Computed values

MgCdCr₄Se₈ (F-43m, cubic), no spin by GGA-PBEsol => computed energy gap 0.35 eV
Pb₂Hg₂SeTe₃ (Cm, monoclinic), +1.2% uniaxial strain along [010] by HSE06@PBE => computed energy gap 1.12 eV